Calculated properties

NH2NH(ad) on an Ir(111) slab preloaded with 1.2 C5H4Et groups per nm², slab cell with a surface area of 1.61 nm² | rev-vdW-DF2 (remark: this method missed its lab check on clean surfaces) | formation energy (against NH3(g) and H2(g)) 0.73 eV
CH2CH2OH adsorbed on Ru(0001) precovered with 1.9 chd per nm², 1.59 nm² cell, chd: 1,3-cyclohexadiene | RPBE//rev-vdW-DF2 (remark: the same calculation in rev-vdW-DF2 missed its lab check on clean surfaces) | formation energy (against CH4(g), H2O(g) and H2(g)) 2.96 eV
CO-precovered Mo(321) (9.0 CO per nm²) with adsorbed NH2NH, slab cell with a surface area of 1.11 nm² | RPBE//rev-vdW-DF2 (remark: the same calculation in rev-vdW-DF2 missed its lab check on clean surfaces; the layer rearranges into a higher form than its reference, and a lower one may exist; the layer has a lower arrangement that the search missed; the search may have missed a lower arrangement of the layer) | formation energy (against NH3(g) and H2(g)) 1.23 eV | change in adsorption energy from the clean surface (positive if weaker) 0.69 eV
Si_C defect near the SiO2/4H-SiC interface, polar-face model 3, 0.5 Å into the 4H-SiC from interface 2, the C face, (000-1), of 4H-SiC against SiO2, at a site bonded to 4 Si, Fermi level at the VBM of 4H-SiC, against Si and graphite | HISS (remark: one site in one model; includes a wider rearrangement of the stack; not converged with the cell's size; not checked against measurements) | formation energy (charge +1) 2.59 eV | formation energy (charge 0) 3.39 eV
N adatom on Rh(111) with 1.9 MeCp per nm² preadsorbed, slab cell with a surface area of 1.57 nm² | r2SCAN+rVV10//rev-vdW-DF2 (remark: the same calculation in rev-vdW-DF2 missed its lab check on clean surfaces; the slab's lower magnetic state isn't used) | formation energy (against NH3(g) and H2(g)) 0.37 eV
an O vacancy near the interface of ZrO2/SiO2 on Si(001), 1.0 Å into the amorphous ZrO2 from interface 3, the second interface of SiO2 with ZrO2, at a site bonded to 1 Si + 2 Zr, Fermi level at the VBM of Si, against O2 molecules | r2SCAN (remark: one site in one model; not checked against measurements) | formation energy (charge 0) 6.10 eV
CH3CCHCCH adsorbed on Al-terminated NiAl(100) | rev-vdW-DF2 (remark: this method missed its lab check) | formation energy (against CH4(g) and H2(g)) 4.32 eV
Ni(cyclo[C(CHCH3)CHCHCHCH])(EtCp) adsorbed on Ni/Si-terminated NiSi(111) precovered with 1.3 (EtCp) per nm², slab cell with a surface area of 1.54 nm² | RPBE//rev-vdW-DF2 (remark: the same calculation in rev-vdW-DF2 missed its lab check on clean surfaces) | formation energy (against Ni(s), CH4(g) and H2(g)) 17.20 eV